formula; case; functional; remark; result
α-AlF3(01-12) + 1 AlF3; ligand transfer F* + Ga(CH3)3 → CH3* + GaF(CH3)2, which hands CH3 to the added Al atom (originally bonded to 5 F), simulation cell with a 1.92 nm² cross-section parallel to the surface; r2SCAN+rVV10; the saddle covers only part of the step; "Bader charge of the reacting Al atom at the transition state 2.63 e; Bader charge of the reacting F atom at the transition state -0.86 e; Bader charge of the reacting Ga atom at the transition state 1.41 e; Bader charge of the reacting C atom at the transition state -0.62 e"
(0001) surface of fluorinated α-Al2O3, 10.2 F atoms/nm²; ligand transfer F* + SiCl3(CH3) → Cl* + SiFCl2(CH3), which hands Cl to a top Al atom (originally bonded to 2 O and 2 F), simulation cell with a 1.37 nm² cross-section parallel to the surface; r2SCAN+rVV10; the starting site has a lower form; "Bader charge of the reacting Al atom at the transition state 2.59 e; Bader charge of the reacting F atom at the transition state -0.91 e; Bader charge of the reacting Si atom at the transition state 2.95 e; Bader charge of the reacting Cl atom at the transition state -0.75 e"
otherwise unpassivated AlAs(110) surface; "reaction C(CH3)3* → H* + CH2C(CH3)2(g) (β-hydride elimination; the group's β H atom goes to the Al atom that bore the alkyl) at two bonded surface atoms (Al-C(CH3)3 and bare As), cell cross-section 1.36 nm² parallel to the surface"; r2SCAN+rVV10; the saddle covers only part of the step; "Bader charge of the reacting Al atom at the transition state 2.09 e; Bader charge of the reacting H atom at the transition state -0.57 e"